1. AlGaSe₅ in I-4, #82: TM (remark: doubtful) hole eff. mass (directional harmonic avg.) 0.568 m₀
2. Mg₂Pb₂S₃Se in R3m, #160: GGA-PBEsol hole eff. mass (directional harmonic avg.) 0.716 m₀
3. GaSbO3 in R3m: mBJ (remark: doubtful) hole eff. mass (directional harmonic avg.) 1.886 m₀
4. Sc2Y3AlN6 in Cmmm: r²SCAN hole eff. mass (directional harmonic avg.) 0.386 m₀
5. K3Au3H4F2 in Cm: TASK (remark: doubtful) hole eff. mass (directional harmonic avg.) 2.441 m₀
6. Al₂BP₂As in I-4m2, #119: DFT-LDA hole eff. mass (directional harmonic avg.) 0.293 m₀
7. SrGeP₂ in I-42d, #122: r²SCAN hole eff. mass (directional harmonic avg.) 0.356 m₀
8. Cd₄SSe₂Te in Amm2, #38: MS0 hole eff. mass (directional harmonic avg.) 0.219 m₀
9. LaLuS₂F₂ in C2/m, #12: WC hole eff. mass (directional harmonic avg.) 0.538 m₀
10. ordered Hf₀.₅Ti₀.₅S₂ in C2/c, #15: SOGGA hole eff. mass (directional harmonic avg.) 0.609 m₀
11. InGa₂AlSb₄ in I-4, #82: r²SCAN hole eff. mass (directional harmonic avg.) 0.096 m₀
12. SrCaMgP₂ in Cmc2₁, #36: GGA-PBEsol hole eff. mass (directional harmonic avg.) 0.433 m₀, isotropic shear modulus μ (Hill approximation) 32.00 GPa, VRH Young's modulus 78.56 GPa, Poisson's ratio (Voigt–Reuss–Hill average) 0.228, v_L (polycrystal) 5.557 km/s
13. ordered Ga₀.₈Al₀.₂Sb in Imm2, #44: r²SCAN hole eff. mass (directional harmonic avg.) 0.090 m₀
14. ordered Ba₀.₂Ca₀.₈Te in C2/m, #12: GGA-PBEsol hole eff. mass (directional harmonic avg.) 0.319 m₀, isotropic shear modulus μ (Hill approximation) 22.80 GPa, VRH Young's modulus 57.03 GPa, Poisson's ratio (Voigt–Reuss–Hill average) 0.251, v_L (polycrystal) 3.826 km/s
15. Ag₄Zn₂Si₂Se₅S₃ in P1, #1: r²SCAN hole eff. mass (directional harmonic avg.) 0.650 m₀, isotropic shear modulus μ (Hill approximation) 18.74 GPa, VRH Young's modulus 50.87 GPa, highest Gamma-point phonon wavenumber of the calculated cell 493.4 cm⁻¹, mixing energy relative to Ag₂ZnSiS₄ and Ag₂ZnSiSe₄ in the Pc structure -0.805 meV/atom, Poisson's ratio (Voigt–Reuss–Hill average) 0.357
16. Ba₂PdPtH₈ in C2/m, #12: GGA-PBEsol hole eff. mass (directional harmonic avg.) 0.544 m₀, isotropic shear modulus μ (Hill approximation) 13.86 GPa, VRH Young's modulus 36.85 GPa, Poisson's ratio (Voigt–Reuss–Hill average) 0.330, v_L (polycrystal) 3.028 km/s
17. MgTiRhGa in F-43m: LDA (VWN) hole eff. mass (directional harmonic avg.) 0.914 m₀
18. ordered SiS₀.₅Te₁.₅ in Cm, #8: DFT-LDA (remark: doubtful: the gap is so narrow that the bands may be inverted) hole eff. mass (directional harmonic avg.) 0.914 m₀
19. Ge3Si7 in Imm2: r²SCAN hole eff. mass (directional harmonic avg.) 0.191 m₀
20. K2PbGeBr6 in R3: DFT-LDA (remark: doubtful: it relaxed to a cell whose proportions differ from the given one's by over 8%) hole eff. mass (directional harmonic avg.) 0.263 m₀, isotropic shear modulus μ (Hill approximation) 6.40 GPa, VRH Young's modulus 17.72 GPa, C11 39.43 GPa, C12 26.15 GPa
21. La₂Pb₂SO₃Cl₂ in Pm, #6: r2SCAN+rVV10 (remark: doubtful) hole eff. mass (directional harmonic avg.) 3.531 m₀
22. Ba₃SSe₂ in Immm, #71: GGA-PBEsol hole eff. mass (directional harmonic avg.) 0.492 m₀, isotropic shear modulus μ (Hill approximation) 23.76 GPa, VRH Young's modulus 59.99 GPa, Poisson's ratio (Voigt–Reuss–Hill average) 0.263, v_L (polycrystal) 3.878 km/s
23. Fr2AsOClF4 in I4mm: r2SCAN+D3(BJ) (remark: doubtful) hole eff. mass (directional harmonic avg.) 5.090 m₀
24. BeCdGe₂P₄ in I-4, #82: GGA-PBEsol hole eff. mass (directional harmonic avg.) 0.224 m₀, isotropic shear modulus μ (Hill approximation) 48.02 GPa, VRH Young's modulus 120.2 GPa, C11 124.4 GPa, C12 57.52 GPa
25. Na₂Hf₃ZrN₆ in Cm, #8: SOGGA (remark: doubtful) hole eff. mass (directional harmonic avg.) 0.453 m₀
26. CsTlTeSe₄ in Cm, #8: r²SCAN (remark: doubtful) hole eff. mass (directional harmonic avg.) 0.907 m₀
27. BiGaSO₆ in P312, #149: r²SCAN hole eff. mass (directional harmonic avg.) 0.612 m₀
28. SrZn₂TeO₆ in R-3, #148: GGA-PBEsol (remark: doubtful) hole eff. mass (directional harmonic avg.) 2.109 m₀
29. Tl₂FBr in R-3m, #166: r²SCAN hole eff. mass (directional harmonic avg.) 0.369 m₀
30. MgCdZn₅S₇ in R3m, #160: SCAN+rVV10 hole eff. mass (directional harmonic avg.) 0.602 m₀
31. Ag₂CdSiS₂Se₂ in Fmm2, #42: r²SCAN hole eff. mass (directional harmonic avg.) 0.714 m₀
32. Ca2PdSe in R-3m: r²SCAN (remark: doubtful) hole eff. mass (directional harmonic avg.) 0.177 m₀